First-principles data

DD-PBE0 on HSE06 geometries run on rutile GeO₂, V_O–Al_Ge complex, charge 0, spin 1/2, about C2v symmetry, nucleus: Ge with 5 O at 1.83 to 1.90 Å, with the most spin, mean of 2 alike (remark: this charge is never the stable one) finished: ⁷³Ge quadrupolar coupling constant = 19.5 MHz, site spin magnetisation (Voronoi-cell integration) = 0.233 electrons